Computed values

At the BEEF-vdW level, InSc$_6$YN$_8$ (space group #65) (remark: doubtful: it includes the strain energy of another functional's geometry) shows a heat of formation of -1.55 eV/atom.

According to DFT-HSE06, Ru$_6$GeSi$_2$ (space group #174) (remark: doubtful: it includes the strain energy of another functional's geometry) has a heat of formation of -0.33 eV/atom.

According to SevenNet-0 (machine-learned potential), InAu$_2$Sr (space group #166) has a heat of formation of -0.62 eV/atom.

At the rev-vdW-DF2 level, In$_5$N$_2$As$_3$ (space group #44) (remark: doubtful: it includes the strain energy of another functional's geometry) shows a heat of formation of 0.01 eV/atom.

At the DFT-r2SCAN level, AlLuMgO$_4$ (space group #74) shows a heat of formation of -3.26 eV/atom.

According to DFT (LDA), AlBNP (space group Pmc21) (remark: doubtful: it includes the strain energy of another functional's geometry) has a heat of formation of -0.74 eV/atom.

At the DFT-HSE06 level, GaB$_2$P$_3$ (space group #156) shows a heat of formation of -0.24 eV/atom.

According to RPA@r2SCAN, Al$_2$TaTi (space group #10) (remark: doubtful: it includes the strain energy of another functional's geometry) has a heat of formation of -0.14 eV/atom.

According to rVV10, CaGeCl$_4$ (space group #12) has a heat of formation of -1.82 eV/atom.

At the SCAN level, HfBi$_2$CaO$_6$ (space group #146) (remark: doubtful: it includes the strain energy of another functional's geometry) shows a heat of formation of -2.44 eV/atom.

At the DFT-PBEsol level, Zn$_3$Pd$_2$Sc (space group #191) shows a heat of formation of -0.57 eV/atom.

According to DFT-r2SCAN, SbGa3Se4Te2 (space group Cm) has a heat of formation of -0.45 eV/atom.

According to DFT-r2SCAN, Nb2MoIn9 (space group Fmmm) has a heat of formation of 0.06 eV/atom.

According to MACE-MPA-0+D3(BJ) (machine-learned potential), Au$_2$Cs$_3$I (space group #71) has a heat of formation of -0.73 eV/atom.

According to DFT-r2SCAN, AlGaPdLa (space group #160) has a heat of formation of -0.77 eV/atom.

According to DFT (LDA), ScAlB4 (space group P6/mmm) (1 + 1 superlattice) (remark: doubtful: it includes the strain energy of another functional's geometry) has a heat of formation of -0.50 eV/atom.

At the DFT-HSE06 level, Tl2SbBi (space group I-42d) (remark: doubtful: it includes the strain energy of another functional's geometry) shows a heat of formation of 0.12 eV/atom.

According to DFT-HSE06, trigonal ordered SnS0.5Se0.5Te (space group P3m1) (remark: doubtful: it includes the strain energy of another functional's geometry) has a heat of formation of -0.13 eV/atom.

According to DFT-r2SCAN, CuLaY (space group #63) has a heat of formation of -0.06 eV/atom.

At the DFT-PBEsol level, Ta3GaB3 (space group Imm2) shows a heat of formation of -0.48 eV/atom.

According to DFT-PBEsol, TiHfSi (space group #129) has a heat of formation of -0.79 eV/atom.

According to DFT-r2SCAN, AlInPSb (space group #26) has a heat of formation of -0.38 eV/atom.

At the TM level, Ru$_2$YP$_2$ (space group #139) shows a heat of formation of -1.09 eV/atom.

At the MACE-MPA-0 (machine-learned potential) level, FeAuI$_4$ (space group #82) (remark: not the ground state) shows a heat of formation of -0.29 eV/atom.